{"formula": "Ca8PdSnO12", "sg": "R-3, #148", "xc": "r2SCAN meta-GGA", "total magnetic moment per atom [μB per atom]": 0.0}
{"formula": "Cs2HfW(CN)6", "sg": "Fm-3m, #225", "xc": "r2SCAN meta-GGA", "total magnetic moment per atom [μB per atom]": 0.0}
{"formula": "LaBiOSe2", "sg": "P4/nmm, #129", "xc": "r2SCANh", "total magnetic moment per atom [μB per atom]": 0.0}
{"formula": "triniobium octabromide", "sg": "P3m1, #156", "xc": "r2SCAN+D4", "total magnetic moment per atom [μB per atom]": 0.0}
{"formula": "NaMnCl4", "sg": "P21/c, #14", "xc": "r2SCAN+U", "total magnetic moment per atom [μB per atom]": 0.7}
{"formula": "BaRuP", "sg": "P213, #198", "xc": "r2SCAN+rVV10", "total magnetic moment per atom [μB per atom]": 0.0}
{"formula": "Cs3OI", "sg": "Pm-3m, #221", "xc": "r2SCAN meta-GGA", "total magnetic moment per atom [μB per atom]": 0.0}
{"formula": "NaUAsO6", "sg": "P312, #149", "xc": "r2SCAN meta-GGA", "total magnetic moment per atom [μB per atom]": 0.0}
{"formula": "Fe11Co3Pt2", "sg": "Pm-3m", "xc": "r2SCAN meta-GGA", "total magnetic moment per atom [μB per atom]": 2.4}
{"formula": "ZrFeCo", "sg": "Imma, #74", "xc": "DFT (PBE)", "total magnetic moment per atom [μB per atom]": 0.7}
{"formula": "CsEuBr2Cl", "sg": "Pnma, #62", "xc": "r2SCAN+rVV10", "total magnetic moment per atom [μB per atom]": 1.4}
{"formula": "BaCeO3", "sg": "R-3", "xc": "r2SCAN meta-GGA", "total magnetic moment per atom [μB per atom]": 0.0}
{"formula": "Sr2LaAlO5", "sg": "I4/mcm, #140", "xc": "r2SCAN meta-GGA", "total magnetic moment per atom [μB per atom]": 0.0}
{"formula": "Na2CaSnSe4", "sg": "P2/m, #10", "xc": "r2SCAN+rVV10", "total magnetic moment per atom [μB per atom]": 0.0}
{"formula": "CuSbCl", "sg": "P-3m1", "xc": "r2SCAN+rVV10", "total magnetic moment per atom [μB per atom]": 0.0}
{"formula": "NaSnBi", "sg": "P63mc, #186", "xc": "r2SCAN meta-GGA", "total magnetic moment per atom [μB per atom]": 0.0}
{"formula": "Na3ScCl6", "sg": "P21/c, #14", "xc": "r2SCAN meta-GGA", "total magnetic moment per atom [μB per atom]": 0.0}
{"formula": "Ti3CdC2", "sg": "P63/mmc", "xc": "r2SCAN meta-GGA", "total magnetic moment per atom [μB per atom]": 0.0}
{"formula": "silver indium tungstate", "sg": "P2/c, #13", "xc": "HSE06 hybrid DFT", "total magnetic moment per atom [μB per atom]": 0.0}
{"formula": "FePdPt2O6", "sg": "Cmmm, #65", "xc": "r2SCAN+U", "total magnetic moment per atom [μB per atom]": 0.0}
{"formula": "Cr3Si-type Mo3Sn", "xc": "DFT (PBE)", "total magnetic moment per atom [μB per atom]": 0.0}
{"formula": "CsVCl6", "sg": "R-3m", "xc": "r2SCAN+rVV10", "total magnetic moment per atom [μB per atom]": 0.0}
{"formula": "TiNS4", "sg": "P-1, #2", "xc": "r2SCAN+rVV10", "total magnetic moment per atom [μB per atom]": 0.0}
{"formula": "Pr2Mo2O7", "sg": "I41/a, #88", "xc": "r2SCAN+U", "remark": "4f moments left out", "total magnetic moment per atom [μB per atom]": 0.4}
{"formula": "Hg3Te2Se", "sg": "P3112, #151", "xc": "r2SCAN+rVV10", "total magnetic moment per atom [μB per atom]": 0.0}
{"formula": "rock-salt lutetium bismuthide", "sg": "Fm-3m, #225", "xc": "DFT (PBE)", "total magnetic moment per atom [μB per atom]": 0.0}
{"formula": "YOs2", "sg": "Fd-3m, #227", "xc": "r2SCAN meta-GGA", "total magnetic moment per atom [μB per atom]": 0.0}
{"formula": "Bi2CoO2F4", "sg": "P-1, #2", "xc": "r2SCAN+U", "total magnetic moment per atom [μB per atom]": 0.0}
{"formula": "PrMg3", "sg": "Fm-3m, #225", "xc": "r2SCAN meta-GGA", "remark": "4f moments left out", "total magnetic moment per atom [μB per atom]": 0.0}
{"formula": "KFeTi2Se4", "sg": "R-3m, #166", "xc": "r2SCAN meta-GGA", "total magnetic moment per atom [μB per atom]": 0.1}
{"formula": "TlCu2GaSe4", "sg": "I-42m, #121", "xc": "r2SCAN meta-GGA", "total magnetic moment per atom [μB per atom]": 0.0}
{"formula": "Cd5Au2I10Br2", "sg": "C2, #5", "xc": "DFT (PBE)", "total magnetic moment per atom [μB per atom]": 0.0}